Computed values

| Compound | Symmetry | Functional | Result |
|---|---|---|---|
| K2NaCl3 | P-3m1 | r²SCAN+D3(BJ) | average volume per atom 27.0 Å^3/atom |
| SrInBi | P63/mmc | PET-OMAD-S (machine-learned potential) | lowest zone-centre optic mode frequency (negative when imaginary) -30.35 1/cm |